{"compound": "MoCl₄ on Mo(321) with 5.4 preadsorbed Si atoms per nm²", "system": "slab cell with a surface area of 1.11 nm²", "method": "rev-vdW-DF2", "remark": "it may split as it lands", "net adsorbate charge (Bader partitioning of the electron density) [e]": -1.33, "ΔΦ (after minus before adsorption) [eV]": 0.57, "highest harmonic vibrational frequency of the adsorbate [cm⁻¹]": 310}